Simulation summary

At the vdW-DF-C09 level, LaIrAl₃ [I4mm] shows an E_f of -0.66 eV atom⁻¹.

According to r²SCAN, Ba₄N₂Se [Cmcm] has an E_f of -1.05 eV atom⁻¹.

At the r²SCAN level, Cd2HgZnTe4 [Pm] shows an E_f of -0.46 eV atom⁻¹.

According to r2SCAN+rVV10, Ge2Bi2Se5 [R3m] has an E_f of -0.29 eV atom⁻¹.

According to r²SCAN, WAl2 [Cmcm] has an E_f of -0.14 eV atom⁻¹.

According to optB86b-vdW, ordered PtS₀.₂₅Se₁.₇₅ [P3m1] (remark: doubtful: it includes the strain energy of another functional's geometry) has an E_f of -0.38 eV atom⁻¹.

According to r²SCAN, TiRhAs [F4̄3m] has an E_f of -1.02 eV atom⁻¹.

At the LDA level, ordered Na₀.₅Rb₀.₅O [Imm2] shows an E_f of -1.38 eV atom⁻¹.

At the r²SCAN level, MgGa2S4 [Cmcm] shows an E_f of -0.87 eV atom⁻¹.

According to PBEsol, KCuC₂ [P4/mmm] has an E_f of 0.36 eV atom⁻¹.

According to LDA, TaWGe₂Si₂ [C2/m] has an E_f of -0.26 eV atom⁻¹.

At the MACE-MPA-0 (machine-learned potential) level, Ba2Cu3Ga [Pmm2] shows an E_f of -0.11 eV atom⁻¹.

At the r2SCAN+SOC level, Nb₃N [R3̄c] shows an E_f of -0.72 eV atom⁻¹.

At the rSCAN level, ScRu₂P₂ [I4/mmm] shows an E_f of -1.04 eV atom⁻¹.

According to HSE06, MoP₄ [C2/m] (remark: doubtful: it includes the strain energy of another functional's geometry) has an E_f of -0.35 eV atom⁻¹.

According to HSE06, Ru3Pd3Ge2Si [P-6] (remark: doubtful: it includes the strain energy of another functional's geometry) has an E_f of -0.33 eV atom⁻¹.